DFT results

formula, space group, system, functional, electron affinity (EA) [eV]
CaTiF6, -, "(001) film, about 8 Å thick", LDA, 5.09
LiLuSTe, P3m1, "(112̄0)-oriented surface, 6.1 Å thick", HISS+SOC, 2.77
GaInSTe, P3̄m1, "sheet, 2L", r2SCAN+rVV10, 4.48
CdSn2O2Br2, C2/m, "sheet, 1 layer", HSE12s, 3.14
Br₆CaSn₂, C2/m, "sheet, thickness 1 layer", r2SCAN-L, 3.79
CuC4N2H4Cl2, -, sheet, r²SCAN, 4.63
CdHgSe₂, Cm, "(010)-oriented surface, 6.5 Å thick", HISS, 4.11
K5AuP2, R-3m, "(11-20) surface, 8.3 Å film", HSE, 2.31
Br₆Cs₂IrLi, P3̄m1, "(112̄0)-oriented surface, 11.2 Å thick", HSE, 3.19
β2-F₆Na₂Th, -, "(101̄0)-oriented surface, 5.2 Å thick", r²SCAN, 0.96
BrCs₅H₄, C2/m, "(100)-oriented surface, 13.2 Å thick", r²SCAN, 0.34
IrPTe, Pca2₁, "(010)-oriented surface, 18.2 Å thick", GGA-PBEsol, 4.41